compound & case & functional & remark & theoretical zone-centre energy gap of the cell prior to the molecule's arrival [eV] \\
\hline
Hf$_2$Si$_2$O$_5$N$_2$ (amorphous) & reaction Si-N + HBr → Si-Br + H-N of one molecule with one Si-N bond, at one 1.69 Å bond picked for a low transition state, with the attacked Si bonded to 3 O and 1 N, and the leaving N to 1 Si and 3 Hf at angles of 95°, 97° and 138° to the bond & PBE0-D3(BJ) on r2SCAN+rVV10 geometries & a learned potential made the glass & 4.96 \\
a-SiBCN (8 at.% H, Si$_{28}$B$_{24}$N$_{54}$C$_8$H$_{10}$ supercell) & reaction Si-N + HBr → Si-Br + H-N of one molecule with one Si-N bond, at one 1.66 Å bond picked as typical, with the attacked Si bonded to 3 N and 1 C, and the leaving N to 1 B and 1 Si at an angle of 144° to the bond & PBE0-D3(BJ) on r2SCAN+rVV10 geometries & the glass is a bond-switching model; this glass's gap and easiest reactions may be those of defects & 4.30 \\